Calculated properties

Crystal	Symmetry	Theory	Result
Ga4InAl3Sb8	P1	PBEsol	average distance d_avg from Al to the 4 nearest atoms 2.669 Å
Al4In4Sb7As	Fmm2	PBEsol	average distance d_avg from Al to the 4 nearest atoms 2.661 Å
Al3ScGa2B2N8	Cm	PBE	average distance d_avg from Al to the 4 nearest atoms 1.920 Å; average distance d_avg from Sc to the 4 nearest atoms 2.075 Å